DFT results

Compound	System	Method	Remark	Energy of reaction (infinitely separated reactants to product) [eV]
clean Si(100)-p(2×2) with asymmetric dimers	etch step F2(g) → 2 F (each on 1 Si) (F2 breaking its F-F bond), lateral cell size: 1.18 nm²	RPBE//r2SCAN+rVV10	not checked against measurements	-8.53